Simulation summary

formula, symmetry, functional, computed bandgap energy [eV]
La2Mn2O7, Fd-3m, r2SCAN+U, 1.24